Computed values

With HSE06//r²SCAN+rVV10, we obtain for β-Si3N4(10-10) with 4.5 NH2 per nm² and 4.5 NH per nm², after exchanging 4.5 NH2 per nm² for Br (1.32 nm² slab cell) a vacuum level offset between the modified and unmodified surfaces (modified minus unmodified), referenced to the bulk-like region of the slab of 1.68 eV. With HSE06//r²SCAN+rVV10, we obtain for the initially bare rutile GeO2(110) surface at HF coverage of 8.4 nm⁻² (1.07 nm² slab cell) (remark: sensitive to the slab's thickness) a vacuum level offset between the modified and unmodified surfaces (modified minus unmodified), referenced to the bulk-like region of the slab of 0.01 eV. With rev-vdW-DF2//r²SCAN+rVV10, we obtain for Ge(111)-H surface (one H on each top Ge atom) at an adsorbed HF coverage of 0.8 per nm² (1.25 nm² slab cell) (remark: a rebuilt layer, which a real surface needn't reach; r2SCAN+rVV10 missed its lab check on level shifts) a vacuum level offset between the modified and unmodified surfaces (modified minus unmodified), referenced to the bulk-like region of the slab of 0.48 eV. Calculations on 4H-SiC(000-1):H (1 ML H on the top C layer) after substitution of 6.1 H nm⁻² by Br (0.98 nm² slab cell) with r²SCAN+rVV10 (remark: on the hexagonally stacked one of this polytype's two terraces; this method missed its lab check on level shifts) yield a vacuum level offset between the modified and unmodified surfaces (modified minus unmodified), referenced to the bulk-like region of the slab of 1.68 eV. Calculations on the (111) surface of cubic bixbyite Y2O3, initially clean, following adsorption of 4.6 HBr nm⁻² (1.94 nm² slab cell) with rev-vdW-DF2//r²SCAN+rVV10 (remark: a rebuilt layer, which a real surface needn't reach) yield a vacuum level offset between the modified and unmodified surfaces (modified minus unmodified), referenced to the bulk-like region of the slab of 0.90 eV. With RPBE//r²SCAN+rVV10, we obtain for F-substituted OH/Si(111) (one OH atop each outermost Si, 7.8 OH per nm² replaced) (1.15 nm² slab cell) (remark: r2SCAN+rVV10 missed its lab check on level shifts) a vacuum level offset between the modified and unmodified surfaces (modified minus unmodified), referenced to the bulk-like region of the slab of 2.19 eV. With r²SCAN+rVV10, we obtain for the initially bare anatase TiO2(001) surface at an adsorbed HCl coverage of 0.8 nm⁻² (1.28 nm² slab cell) (remark: a rebuilt layer, which a real surface needn't reach; the starting surface has a lower form) a vacuum level offset between the modified and unmodified surfaces (modified minus unmodified), referenced to the bulk-like region of the slab of 0.53 eV. Calculations on bare TiO2-terminated tetragonal SrTiO3(001) after adsorption of 9.9 HCl per nm² (1.21 nm² slab cell) with RPBE//r²SCAN+rVV10 (remark: a rebuilt layer, which a real surface needn't reach) yield a vacuum level offset between the modified and unmodified surfaces (modified minus unmodified), referenced to the bulk-like region of the slab of 1.75 eV.